First-principles data

## BaAg₂BSe₄ in I-42m, tetragonal, neutral Ag vacancy, 32 atoms/cell
DFT (PBEsol) results
density of states within about 0.4 eV of the Fermi level: 0.360 states/eV per atom

## Mg₇In₂ in P-31m, trigonal, neutral interstitial O atom, 27-site supercell, μ_In at the In-rich limit
MS2 results
remark: doubtful: it includes the strain energy of another functional's geometry
formation energy: -4.63 eV

## Zr₂TiS₆ in C2/m, monoclinic, two-dimensional (2D) nanosheet, 2-layer-thick film
vdW-DF-cx results
ionization potential: 6.20 eV

## Al₆C₃N₂ in R-3m, rhombohedral, substitutional In impurity at the Al site (next to 1 N), In doping level: 16.7%
DFT (LDA) results
theoretical gap between filled and empty levels: 0.000 eV